First-principles data

α-Al₂O₃ [R3̄c], B_Al / DD-RSH-CAM / most positive stable charge 4 e / lower end of the stable charge-state range -2 e
Co_6 on ML 1T-HfS₂, lowest-energy flat-lying configuration / r2SCAN+rVV10 (remark: the flat form isn't level) / shortest Co-Co bond length in the cluster 2.38 Å / shortest bond length to surface S 2.11 Å / total Bader charge of the cluster 1.34 e / cluster-projected net spin moment, Hirshfeld scheme 8.6 Bohr magnetons / metal–support adhesion energy of the whole cluster, with the free cluster held in its adsorbed shape (positive if bound) 9.06 eV